Calculated properties

formula, symmetry, method, shear modulus [GPa], Young's modulus [GPa], Poisson ratio, density [g/cm³], hydrostatic bulk modulus [GPa], universal anisotropy index, measured
orthorhombic LuAl, No. 57, r²SCAN, 50.7, 124, 0.22, 7.70, 73.5, 0.15, -
monoclinic BaBi₂, No. 11, r²SCAN+rVV10, 18.5, 46.5, 0.25, 8.22, 30.8, 0.50, -
tetragonal Zr₂Co₅AlB₂, No. 127, r²SCAN, 120, 300, 0.25, 7.60, 204, 0.15, -
TlPt2S3, P-3m1, r²SCAN, 20.6, 51.7, 0.26, 8.56, 24.9, 3.5, -
CuInCr4Se8, F-43m, r²SCAN, 33.5, 87.5, 0.31, 5.62, 75.5, 0.31, -
triclinic RbC₂N₇O₆, No. 2, r²SCAN, 5.8, 14.7, 0.27, 2.31, 10.5, 0.28, -
trigonal NbMnGaC, No. 164, r²SCAN, 106, 261, 0.24, 7.33, 164, 0.15, -
YbFe6Ge6, P6/mmm, r²SCAN, 83.3, 205, 0.23, 8.51, 127, 0.25, -
La5Mg4Cu, P4/mmm, r²SCAN, 18.3, 47.3, 0.29, 4.74, 37.3, 1.8, -
ScAg3Au, Cm, r²SCAN, 41.9, 112, 0.33, 10.6, 112, 1.2, -
tetragonal Sc₅Rh₄Al, No. 123, r²SCAN, 56.6, 148, 0.31, 6.44, 128, 0.11, -
monoclinic Co₂Rh₃, No. 12, r²SCAN, 93.9, 247, 0.31, 11, 218, 1.9, -
orthorhombic SrCoAl₄, No. 51, r²SCAN, 49.8, 118, 0.19, 3.74, 59.8, 0.85, -
rhombohedral NiGeF₆, No. 148, r²SCAN+U, 40.9, 92.2, 0.13, 4.43, 36.4, 2.7, -
ScZr2Ni, P4mm, r²SCAN, 36.4, 95.9, 0.32, 6.00, 84.2, 1.5, -
rhombohedral YHfP₂, No. 166, r²SCAN, 79.0, 194, 0.23, 6.82, 119, 0.73, -
hexagonal SrZn₅, No. 191, r²SCAN, 36.8, 93.0, 0.26, 6.31, 64.5, 0.56, -
tetragonal LaPd₄Si₂, No. 136, r²SCAN, 50.1, 135, 0.35, 8.65, 145, 0.69, -
monoclinic AgPt₂Se₄, No. 10, r²SCAN, 25.2, 68.1, 0.35, 8.64, 75.8, 0.57, -
rhombohedral Ba₆RhPtAu₂, No. 146, r²SCAN, 9.3, 24.8, 0.34, 6.19, 25.1, 0.19, -
tetragonal SrMgAuSi₂, No. 119, r²SCAN, 52.0, 127, 0.22, 5.92, 74.2, 0.14, -
SrAgSn, P-6m2, r²SCAN, 27.9, 69.1, 0.24, 6.28, 39.2, 0.92, -
FePd2F8, C2/m, r²SCAN+U, 22.7, 59.6, 0.31, 4.96, 44.0, 5.0, -
hexagonal Ta₃S₄, No. 176, r²SCAN, 57.2, 145, 0.26, 8.30, 97.7, 0.55, -
tetragonal TaRh₄Al₅, No. 123, r²SCAN, 109, 277, 0.27, 8.71, 201, 0.21, -
monoclinic Ga₂TiO₅, No. 4, r²SCAN, 76.7, 204, 0.33, 5.02, 197, 0.40, -
monoclinic MgH₄C₄O₆, No. 15, r²SCAN, 21.4, 55.2, 0.29, 2.01, 41.2, 1.4, -
tetragonal Ni₅GaTe₂, No. 139, r²SCAN+rVV10, 33.6, 81.9, 0.22, 7.96, 46.0, 1.5, -
rhombohedral VSiF₆, No. 148, r²SCAN+U, 35.8, 79.4, 0.11, 3.48, 29.9, 4.8, -
tetragonal TaPdZn₂, No. 123, r²SCAN, 55.2, 149, 0.35, 11.7, 163, 4.7, -
Au2TiTe3, C2/m, r²SCAN+rVV10, 20.7, 54.7, 0.32, 8.94, 49.2, 0.92, -
orthorhombic GeS2, Fdd2, r²SCAN+rVV10, 14.5, 36.0, 0.24, 2.99, 20.3, 2.0, "density = 3.01 g/cm³ (orthorhombic, 298 K); GeS2 (amorphous): shear modulus = 6.06 GPa (glass, listed for glass transition range), Young's modulus = 20 GPa, bulk modulus = 13.5 GPa"